DFT results

GaN (space group P63mc), interstitial Ni at the perfect basal screw dislocation, Burgers vector 1/3⟨11-20⟩, line along ⟨11-20⟩, core structure: shuffle set, in the middle of a six-membered ring, one defect per 12.7 Å of line
functional: r2SCAN
nearest-neighbour distance of Ni in the bulk, charge state +1: 1.84 Å
Löwdin charge of Ni in the bulk, charge state +1: 0.88 e
Hirshfeld magnetic moment of Ni in the bulk in charge state +1: 0.73 μ_B

elemental silicon (space group Fd-3m), interstitial nickel atom at a 90° Shockley partial dislocation, Burgers vector 1/6⟨112⟩, line along ⟨110⟩, glide plane (111), core structure: glide set, with the single-period reconstruction, one defect per 15.4 Å of line
functional: r2SCAN
nearest-neighbour distance of Ni in the bulk, charge state 0: 2.29 Å
Löwdin charge of Ni in the bulk, charge state 0: 0.51 e
bulk defect relaxation volume (q = 0): 4.3 Å^3